First-principles data

Crystal  Case  Functional  Remark  Initial-state Ge 2p binding-energy shift from the perfect crystal (one atom 4.3 Å from the defect's centre) [eV]  Initial-state Ge 2p binding-energy shift from the perfect crystal (one atom 4.6 Å from the defect's centre) [eV]  Initial-state O 1s binding-energy shift from the perfect crystal (one atom 4.6 Å from the defect's centre) [eV]
alpha-quartz GeO₂  Hf–Si defect pair (HfGe–SiGe), defect charge of 0  r2SCAN meta-GGA  such values missed their lab check  -0.17  -0.01  -0.09